## gas-phase reaction YCl₂I⁻ → YClI⁻ + Cl
ωB97M-V//ωB97X-D3(BJ) results
remark: not checked against measurements
dissociation energy D_0: 5.23 eV